TaN (P6₃mc)
functional: r²SCAN
density of states within about 0.2 eV of the Fermi level: 0.185 states/eV per atom
mean Fermi velocity: 2.792 10⁵ m/s

anti-Ruddlesden-Popper Sr₄Sb₂O (I4/mmm)
functional: SevenNet-l3i5 (machine-learned potential)
lowest optical phonon at the zone centre (negative if imaginary): -76.31 cm⁻¹